DFT results

- CdZn₂O₃ (I4/mmm, tetragonal): DFT (PBEsol) (remark: doubtful) density of states within about 0.2 eV of the Fermi level 0.013 states/eV per atom
- tetragonal Pt₂Si: SevenNet-l3i5 (machine-learned potential) (remark: doubtful: this method may have relaxed the cell to another structure than the given one; without LO-TO splitting) highest zone-center phonon frequency 280 cm⁻¹